Calculated properties

pristine anatase TiO₂(101), ordered monolayer of the amine C6H7N (R-NH2 → RNH2*, R = phenyl), 2.58 molecules per nm², 1 per cell by rev-vdW-DF2 (remark: not checked against measurements) => reaction energy per molecule (from the uncoated surface and the gas, negative if favourable) -1.38 eV, reaction energy per area (from the uncoated surface and the gas, negative if favourable) -3.6 eV/nm²
Si vacancy near the Si₃N₄/Si(001) interface, 5.5 Å into the Si from interface 2, at a site bonded to 4 Si by TASK (remark: one site in one model; shallow levels aren't counted) => stable charge with the Fermi level at the VBM of Si 0.00 e, stable charge with the Fermi level at the CBM of Si -1 e
single adatom of Mo on Cu(100) with one quarter of its top-layer sites taken by Ga by r²SCAN+rVV10 (remark: not checked against measurements; the adatom is metastable, as it's lower once it enters or rearranges the surface; the added element's arrangement is assumed) => hopping diffusion barrier in the easiest direction 0.469 eV, barrier for exchange with a surface atom 0.609 eV
gaseous SiH2Br2, 10 Pa in 100 Pa of N2 by unimolecular rate theory on CCSD(T)//PBE0-D3(BJ) (remark: the same calculation in ωB97M-V missed its lab check on main-group rates) => log10 of the total one-step unimolecular decomposition rate in s⁻¹ (100 °C) -24.3, log10 of the total one-step unimolecular decomposition rate in s⁻¹ (200 °C) -16.3, log10 of the total one-step unimolecular decomposition rate in s⁻¹ (300 °C) -11.2, log10 of the total one-step unimolecular decomposition rate in s⁻¹ (400 °C) -7.7, temperature at which the total one-step unimolecular decomposition rate reaches 0.01 s⁻¹ 680 °C
cubic palladium in Fm-3m, Cᵢ, most stable site, C next to 6 Pd by DFT-r2SCAN (remark: run without spin, though r2SCAN would give the crystal moments) => shortest C-Pd distance 2.02 Å, distance of C from the nearest ideal Pd site 1.96 Å
Ti-substituted R3m InGaZnO₄ (Zn-site fraction 6.25%, dopant density 7.7×10²⁰ cm⁻³), crystal with Ga and Zn in separate layers, periodic array of neutral dopants, at the undoped r2SCAN lattice, no spin-orbit coupling by DFT-r2SCAN (remark: the same calculation in HSE06 missed its lab check) => optical effective mass along c (undoped host with as many electrons in rigid bands) 0.606 m_e, optical effective mass perpendicular to c (undoped host with as many electrons in rigid bands) 0.458 m_e
the aqueous cleavage of the Si-O bond of SiF3-OSi(OH)2F (a cluster model of SiO2) by HF, 3 further explicit waters, etchant at 1 mol/L, associative path by ωB97M-V/SMD//B3LYP-D4 (remark: this method missed its lab check) => gas-phase electronic part of the Gibbs energy barrier at 25 °C 29.9 kJ/mol, continuum solvation part of the Gibbs energy barrier at 25 °C -70.4 kJ/mol, zero-point part of the Gibbs energy barrier at 25 °C 6.1 kJ/mol, thermal enthalpy part of the Gibbs energy barrier at 25 °C -2.2 kJ/mol, entropic (-TΔS) part of the Gibbs energy barrier at 25 °C 58.0 kJ/mol
zinc-blende AlAs in F-43m, C on Al's site, charge +1, no free-carrier scattering, 1e20 defects/cm³ by HSE06 (partly with r²SCAN force constants) + T-matrix and Boltzmann transport (remark: the same calculation in r2SCAN missed its lab check on dopants that give free carriers) => mean phonon-defect scattering rate from the mass change alone (0.5 THz) 0.00062 ns⁻¹, mean phonon-defect scattering rate from the mass change alone (1 THz) 0.011 ns⁻¹, mean phonon-defect scattering rate from the mass change alone (1.5 THz) 0.064 ns⁻¹, mean phonon-defect scattering rate from the mass change alone (2 THz) 0.27 ns⁻¹, mean phonon-defect scattering rate from the mass change alone (3 THz) 2.8 ns⁻¹, mean phonon-defect scattering rate from the mass change alone (4 THz) 3.9 ns⁻¹
bare C54-TiSi2(001), reaction Si(nPr)(OMe)3 → Si(nPr)(OMe)2* + OMe* (Si(nPr)(OMe)3 = trimethoxy(propyl)silane), 1.57 nm² cell, gas at 10 Pa by transition-state theory on optB88-vdW//r²SCAN+rVV10 (remark: r2SCAN+rVV10 missed its lab check on sticking probabilities; a lower, reacted state exists; includes a rearrangement of the surface; other bonds change too; the product can fall back, so it assumes a further step that takes 1 s; the slab has a lower form) => log10 of the net rate per site in s⁻¹, ignoring competing reactions (150 °C) 1.2, log10 of the net rate per site in s⁻¹, ignoring competing reactions (250 °C) 1.1, log10 of the net rate per site in s⁻¹, ignoring competing reactions (350 °C) 0.9, log10 of the net rate per site in s⁻¹, ignoring competing reactions (450 °C) -0.9
HF-induced Si–N bond rupture in SiH₂(NH₂)–NHSiH₃ (a model compound for polysilazane or hydrogen-rich nitride) in aqueous media, 3 further explicit waters, etchant at 1 mol/L, a second alternative to the lowest path found, associative path by DLPNO-CCSD(T)/CBS//B3LYP-D4 plus ωB97M-V/SMD solvation (remark: this method missed its lab check; ωB97M-V's Si-N barriers are far below those from measured etch rates) => Gibbs energy barrier at 25 °C (largest rise from the reactants or any minimum reached first) 85.7 kJ/mol
gas-phase ion-pair formation e⁻ + SeCl(NEtMe) → SeCl⁻ + NEtMe⁺ (rearranged) + e⁻ by B2GP-PLYP-D3(BJ)//ωB97X-D3(BJ) (remark: not checked against measurements) => thermochemical threshold energy at 0 K 5.14 eV
intralayer Mo interstitial in free-standing monolayer Janus 2H-MoSSe by dielectric-dependent range-separated hybrid r²SCAN (remark: the same atoms are lower as another defect; such values missed their lab check) => transition level above valence band (+2/+1) -0.46 eV, transition level below conduction band (+2/+1) 3.05 eV, transition level relative to the vacuum level (+2/+1) -6.79 eV, transition level above valence band (+1/0) 0.60 eV, transition level below conduction band (+1/0) 1.99 eV, transition level relative to the vacuum level (+1/0) -5.73 eV
amorphous InGaZnO4 with 6.9 OH per nm², C atom (in C11H24N3Zr; bonded to 3 H and N; one of 6 alike) of reacted ZrCp(NMe2)3 (turned into C11H24N3Zr (with H from the slab, on Ga and O)), coverage 0.86 per nm² by r²SCAN+rVV10 (remark: one small patch, and a learned potential made the glass; the surface is metastable, as it has a lower form; other products may be lower) => shortest bond length C-H 1.09 Å, longest bond length C-H 1.10 Å, bond length C-N 1.48 Å, height above the adsorbate-free surface's top heavy atom 1.8 Å
a free-standing (-101) film of 4 cation layers cut from monoclinic (P21/c) Hf0.5Zr0.5O2, Hf and Zr in alternate planes, bare by PBEsol on r²SCAN+rVV10 geometries (remark: not checked against measurements; the film left that phase as it relaxed, and what it became depends on the search) => excess energy per surface area (mean of both faces, relative to the crystal) 1.304 J/m², energy relative to the bulk monoclinic (P21/c) phase 713.1 meV per cation, magnitude of the difference between its faces' vacuum levels 0.00 eV
gaseous MoHCl2⁻, quintet, anion of: dichlorohydridomolybdenum by ωB97X-D3(BJ) => Hirshfeld charge on the Mo atom 0.15 e, Hirshfeld charge on the H atom -0.21 e, Hirshfeld charge on each Cl atom -0.47 e, Hirshfeld spin population on the Mo atom 3.69, Hirshfeld spin population on the H atom 0.03, Hirshfeld spin population on each Cl atom 0.14
the reaction CH3NCNCH2* → CH3NCN* + CH2* on Si-terminated CoSi2(111) by rev-vdW-DF2 (remark: this method missed its lab check) => activation barrier from the adsorbed reactant 0.98 eV
NH₂/NH-terminated β-Si₃N₄(0001) (6.0 NH₂ nm⁻², 6.0 NH nm⁻²), band of the C-H stretch of CH3 bonded to N (mixed with the antisymmetric C-H stretch of CH3 bonded to N; the 2nd highest in wavenumber of 3 such; 3 modes per cell) at the reacting site after the step N-H* + Hf(NMe2)4 → N-Hf(NMe2)3* + HNMe2, 1.5 nm² cell by r²SCAN+rVV10 (remark: the product may have lower forms) => mean length of the stretching bonds 1.102 Å, Cartesian force constant between the bond's two atoms (along the bond) 27.0 eV/Å², share of the named motion in the band 63 %
cubic iridium in Fm-3m, substrate-free layer, 3.11 nm thick, parallel to the (111) plane, 14 atomic layers, with 7.8 H atoms/nm² adsorbed in an ordered layer on the top face, 300 K, current along [10-1] by RPBE on rescaled r²SCAN geometries (remark: not checked against measurements) => ballistic conductance per width 59.9 G₀/nm, ballistic conductance per cross-sectional area 1.48 ×10¹⁵ S/m², ratio to the bulk's ballistic conductance per area 0.741, ratio to the bulk's conductivity (at the same constant relaxation time) 0.555, ratio to the clean film's ballistic conductance (along the same crystal direction) 0.858
AlFI₂ on the mixed aluminum/iridium-terminated IrAl (110) surface by detailed balance with unit sticking on rev-vdW-DF2 (remark: this method missed its lab check on binding energies; some starts fell apart, so it may be short-lived) => log10 of the desorption rate constant in s⁻¹ (200 °C) -15.7, log10 of the desorption rate constant in s⁻¹ (300 °C) -10.0, log10 of the desorption rate constant in s⁻¹ (400 °C) -6.0
ion-pair production in the gas phase (e + MnI₃ → MnI₂⁺ + I⁻ + e) by B2GP-PLYP-D3(BJ)//ωB97X-D3(BJ) (remark: not checked against measurements) => thermochemical threshold energy at 0 K 7.36 eV
α-beryllium oxide, Ga_Be, charge +1, no free-carrier scattering, 1e20 defects/cm³, averaged over directions by PBEsol (partly with r²SCAN force constants) + T-matrix and Boltzmann transport (remark: the same calculation in r2SCAN missed its lab check on dopants that give free carriers) => lattice thermal conductivity at 300 K (with only the defect's mass change) 192 W/(m K)
gaseous Ti(OH) by ωB97M-V//PBE0-D3(BJ) (remark: a ground state's spin is unsure) => energy of the broken-symmetry doublet relative to the quartet 6.4 kJ/mol
splitting of chemisorbed SiI₂OH into adsorbed SiIOH and an iodine adatom on Si-terminated MoSi₂(112) with the tetragonal structure by RPBE//rev-vdW-DF2 => activation barrier from the adsorbed reactant 0.12 eV
extra La atom in OSG (SiCOH) with a methyl group on every Si, charge +2, Fermi level at mid-gap, mean over cells' lowest sites by PBEsol on r²SCAN geometries (remark: not checked against measurements; the glass is a bond-switching model) => solution energy (against bulk La) 1.31 eV, solution energy (against a free La atom) -3.44 eV
the gas-phase ion-pair formation e⁻ + MoCl2(OEt) → MoCl2⁻ + OEt⁺ (rearranged) + e⁻ by B2GP-PLYP-D3(BJ)//ωB97X-D3(BJ) (remark: not checked against measurements) => thermochemical threshold energy at 0 K 7.93 eV
wurtzite AlN co-doped with Ca (16.7% of cation sites) and Hf (16.7% of cation sites), stress-free, one quasi-random Al32Ca8Hf8N48 cell, uniform polarization reversal through the layered hexagonal structure by DFT (LDA) (remark: the same calculation in r2SCAN+rVV10 missed its lab check; real films switch at far lower fields) => intrinsic coercive field from the path's steepest slope (forward) 16.0 MV/cm, intrinsic coercive field from the path's steepest slope (backward) 15.2 MV/cm
BH₂ adsorbed on F-precovered Mo(110) with 10.7 F atoms per nm², 1.12 nm² cell by r²SCAN+rVV10//rev-vdW-DF2 (remark: the same calculation in rev-vdW-DF2 missed its lab check on clean surfaces; the layer rearranges into a higher form than its reference, and a lower one may exist; the layer has a lower arrangement that the search missed) => formation energy (against BH3(g) and H2(g)) -2.44 eV, change in adsorption energy from the clean surface (positive if weaker) 0.21 eV
α-germanium, V_Ge-C_Ge associate, net spin 0 μB at charge 0 and 1 μB at charge -1 by DFT-HSE06 (remark: the spin is unsure; may be a broken-symmetry spin state; such energies were too low in their lab check) => vertical emission energy if radiative (electron capture at charge 0) 0.49 eV, vertical photoionization energy (hole release from charge 0) 0.30 eV
reaction AlCpI2* → AlCpI* + I* on Al/Rh-terminated RhAl(110) by RPBE//rev-vdW-DF2 (remark: the barrier may be far too high, as the path may not begin at the reactant's lowest pose; no saddle, as the path falls straight to the products; further bonds break past the saddle; the top lies below the separated reactants or products) => energy of the proposed path's top above the adsorbed reactant -0.06 eV, energy of the proposed path's top relative to the gas-phase reactant -1.04 eV
gas-phase ion-pair formation e⁻ + TaCl4(NHMe) → TaCl3(NHMe)⁺ + Cl⁻ + e⁻ by PBE0-D3(BJ)//ωB97X-D3(BJ) (remark: not checked against measurements) => thermochemical threshold energy at 0 K 6.84 eV
zincblende indium phosphide in F-43m, V_P-V_In associate, charge +1, spin 1/2, about Cs symmetry, nucleus: P with 4 In at 2.55 to 2.57 Å, 4.07 Å from the atom with the most spin by r²SCAN on HSE06 geometries (remark: the isotropic part lacks core polarization) => isotropic ³¹P hyperfine coupling a 32.4 MHz, axial ³¹P hyperfine coupling b (A∥ = a + 2b) 16.0 MHz
3C-silicon carbide in F-43m, Ir_C, charge +1 by HSE06 (partly with r²SCAN force constants) + T-matrix (remark: not checked against measurements; the defect's scattering is probably a little low; a weak resonance can come from the cell's size; from a small supercell, whose images affect the defect strongly) => resonant phonon-scattering frequency 2.7 THz